gaseous HfH (name: hafnium monohydride) was studied in ωB97X-D3(BJ), where its Hf partial atomic charge (Hirshfeld) equals 0.20 e, its H partial atomic charge (Hirshfeld) equals -0.20 e, its Hf Hirshfeld spin population equals 1.01 and its H Hirshfeld spin population equals -0.01.
Within PBEsol on r2SCAN+rVV10 geometries, a free-standing (001) film of 4 cation layers cut from tetragonal (P42/nmc) HfO2 (indexed on a 3.6 × 3.6 × 5.2 Å cell, with 2 H2O taken up on each face per 25 Å² cell) (remark: not checked against measurements) is found to have a parent-crystal ΔE vs. bulk monoclinic (P21/c) of 134.8 meV per cation.
The reaction B-O + H2 → B-H + H-O of one molecule with one B-O bond in borophosphosilicate glass with three B and two P to 14 Si (modelled as Si28B6P4O75) (at one 1.37 Å bond picked as typical, with the attacked B bonded to 3 O, and the leaving O to 1 B and 1 Si at an angle of 138° to the bond, with the molecule beside it, before it reacts) was studied in r2SCAN+rVV10 (remark: the glass is a bond-switching model), where its B–O distance for the scissile bond (attacked to departing atom) equals 1.37 Å, its B(attacked)–H(attacking, from the molecule) distance equals 2.87 Å, its distance between the attacking H of the molecule and the transferred H equals 0.75 Å and its interatomic distance between the departing O and the migrating H equals 3.55 Å.
Within TASK, Heusler AlNbRu2 (remark: not checked against measurements; it has a gap in HSE06, so may be no metal) is found to have a Fermi surface area (both spin channels included) of 0.768 Å⁻², an average carrier speed at the Fermi level of 3.44 ×10⁵ m/s and an electronic density of states at the Fermi energy, N(E_F) of 0.0214 states/(eV atom).
Within ωB97X-D3(BJ), gaseous NbI4 (name: niobium tetraiodide) is found to have a zero-point energy correction of 0.079 eV, a lowest harmonic frequency of 23 1/cm and a highest normal-mode frequency (harmonic) of 302 1/cm.
Within DFT-PBEsol, a freestanding 3.02 nm (111) film of cobalt monoaluminide (Pm-3m) (thickness 37 atomic layers, two Al-terminated surfaces, T = 300 K, I ∥ [10-1], resolved by atomic-sphere weights) is found to have a G_layer/G_total (ballistic, layer 1 from the top, Al) of 1.0 %, a G_layer/G_total (ballistic, layer 2 from the top, Co) of 10.3 %, a G_layer/G_total (ballistic, layer 3 from the top, Al) of 0.4 %, a G_layer/G_total (ballistic, layer 4 from the top, Co) of 4.9 %, a G_layer/G_total (ballistic, layer 5 from the top, Al) of 0.2 % and a G_layer/G_total (ballistic, layer 6 from the top, Co) of 4.4 %.
An O atom (neighbours In at 2.12 Å (which has 5 O), In at 2.13 Å (5 O), In at 2.19 Å (6 O), In at 2.26 Å (6 O)) in glassy In2O3 (undefected host, quenched structure no. 4, broadening width 1 eV, energies corrected to reproduce the experimental peak in ZnO) was studied in LAK with a full core hole on r2SCAN geometries (remark: not checked against measurements; a learned potential made the glass), where its oxygen K-edge photoabsorption cross section at peak 1 of 3 equals 1.06 Mb, its oxygen K-edge photoabsorption cross section at peak 2 of 3 equals 0.83 Mb and its σ_abs at the 3rd of 3 O K-edge peaks equals 0.33 Mb.
dissociative electron attachment to gas-phase In(O)H yielding InO⁻ + H was studied in B2GP-PLYP-D3(BJ)//ωB97X-D3(BJ) (remark: not checked against measurements), where its thermodynamic threshold (T = 0 K) equals 0.11 eV.
The reaction Sc* + 3 F* + 2 SiCl4(g) → Sc vacancy + ScFCl2(g) + 2 SiFCl3(g) at a top Sc atom (originally bonded to 5 F) on 5-fold site on the ScF3(100) surface (1.62 nm^2 surface supercell) was studied in ωB97M-V//r2SCAN+rVV10 (remark: r2SCAN+rVV10 missed its lab check on which materials etch; the vacancy's form may be peculiar to r2SCAN+rVV10), where its overall reaction energy per removed atom equals 4.65 eV.
The band of the antisymmetric Si-H stretch of SiH2 bonded to C and Si (one mode per cell) at the reacting site before the step SiH2CH3* → SiH* + CH4(g) (at two bonded surface atoms (Si-SiH2CH3 and Si-H)) on otherwise H-covered Si(110) (1.3 nm² cell) was studied in DFT-PBEsol, where its ω_harm equals 2131 1/cm.
Within r2SCAN+rVV10//rev-vdW-DF2, Sc(acac) adsorbed on Al/Sc-terminated Al3Sc(111) (acac: acetylacetonate) (remark: the same calculation in rev-vdW-DF2 missed its lab check) is found to have a formation energy ΔE_f with respect to solid scandium and gaseous CH4, H2O and H2 of 2.47 eV.
the aqueous species Zn(C3H2O4)(OH)(H2O)3⁻ (distorted trigonal bipyramidal, singlet, ligand bound by 1 carboxyl O; ligand, in any protonation state: malonate) was studied in B3LYP-D4/C-PCM with no outer waters, where its length of the bond between Zn and the carboxyl O of the ligand equals 2.029 Å, its Zn–O distance to the hydroxido ligand equals 1.912 Å, its shortest zinc–water bond length equals 2.085 Å and its longest Zn–water bond distance equals 2.247 Å.
An O atom (neighbours In at 2.05 Å (which has 5 O), In at 2.10 Å (5 O), In at 2.11 Å (6 O)) in In-Ga-Zn oxide (amorphous, 4:2:3 metal atomic ratio) (non-defective cell, melt-quench realization 2) was studied in HSE06 ΔSCF on r2SCAN geometries (remark: not checked against measurements; a learned potential made the glass), where its core-electron binding energy shift ΔCEBE of O 1s from the O mean in the defect-free film equals -0.34 eV.
Within HSE06 on r2SCAN geometries, an O atom (bonded to 2 In and 1 Ga; 3.07 Å from the defect) at an O vacancy holding one H (charge +1; as H on metal; the missing O was bonded to 2 In, 1 Ga and 1 Zn; nearest metals Ga at 1.9 Å, Zn at 2.5 Å, In at 2.7 Å, In at 3.1 Å and In at 3.6 Å) in amorphous In-Ga-Zn oxide (In:Ga:Zn = 3:2:1) (remark: such values missed their lab check; a learned potential made the glass) is found to have a ¹⁷O NMR quadrupolar coupling parameter C_Q of 5.54 MHz.
Within r2SCAN on r2SCAN+rVV10 geometries, a slab model of the monoclinic ZrO2 (011) surface (P21/c, free-standing, 8 cation layers) (after adsorption of 5 H2O per 38 Å² on each of the two surfaces) (remark: not checked against measurements; some molecules are loosely bound and turn easily; sensitive to the arrangement of H) is found to have an abs(E_vac(top face) − E_vac(bottom face)) of 0.00 eV.
the gas-phase dissociative electron attachment e⁻ + Ru(allyl)I(CO) → Ru(allyl)(CO)⁻ + I was studied in B2GP-PLYP-D3(BJ)//ωB97X-D3(BJ) (remark: not checked against measurements; a ground state's spin is unsure), where its thermodynamic threshold (T = 0 K) equals 1.71 eV.